DFT results

Formula  Case  Functional  Remark  Result
clean Ru(0001) surface  F atom (bonded to C; F-C 1.38 Å; one of 2 alike) of intact adsorbed hexafluorobutadiene, θ = 0.99 nm⁻²  RPBE ΔSCF on r2SCAN+rVV10 geometries  its lab check passed, but had no case like this  F 1s BE (vs. E<sub>F</sub>, one-point calibration to experiment) 685.04 eV
amorphous InGaZnO4 of low density (5.24 g/cm³)  O atom (bonded to 1 In, 1 Ga and 1 Zn; 3.53 Å from the defect) at an O vacancy (charge 0; the missing O was bonded to 1 In and 2 Zn; nearest metals In at 1.7 Å, Zn at 1.7 Å, Zn at 2.9 Å, Ga at 3.1 Å and Ga at 3.3 Å)  LAK on r2SCAN geometries  such values missed their lab check; a learned potential made the glass  nuclear quadrupole coupling constant C_Q of ¹⁷O 5.03 MHz